Crystal, Symmetry, Theory, Density of states within about 0.4 eV of the Fermi level [states/eV per atom]
PdCd3, P63/mmc, AM05, 0.364